First-principles data

An ordered monolayer of the phosphonic acid C6H7O3P (R-PO(OH)2 → RPO3H* + ½ H2, R = phenyl) on bare Ir(111) surface (molecules packed at 3.93 per nm², 2 to a cell) was studied in rev-vdW-DF2 (remark: not checked against measurements), where its work function of the uncoated surface equals 5.80 eV.